DFT results

DFT (r2SCAN) predicts that a neutral S vacancy in KSbS2 (C2/c) (S-rich) has a formation energy of 1.75 eV.
DFT (r2SCAN) predicts that a neutral La vacancy in La2Pt3Si (Pmc21) (La-rich) has a formation energy of 4.04 eV.